## HfTi3NbN5 (I4mm)
PET-OMat-S (machine-learned potential) results
incompressibility: 270 GPa

## Ti2Co2NiSi4 (P3m1), +1.5% equibiaxial strain in (11-20)
PBEsol results
volume: 13.9 Å³ per atom

## SnCdO2 (P4mm), under 1 GPa
rev-vdW-DF2 results
calculated electronic band gap: 0.00 eV

## CdZnSSe (P3m1), under 6 GPa
PBEsol results
volume: 21.5 Å³ per atom